Compound; Space group; Theory; Cell volume per atom [A^3/atom]
MgAg6Zn6; Immm; r2SCAN; 16
Zr27Ti26C54As; P-1; r2SCAN; 12